DFT results

Br₅CuHgTl₂ in No. 36 by r²SCAN+rVV10 -> barycentre of the filled part of the Hg 5d band referenced to the valence band edge Ev -7.09 eV, 4p-projected electron count per Br site in the occupied bands 5.4, barycentre of the filled part of the Br 4p band referenced to the valence band edge Ev -3.23 eV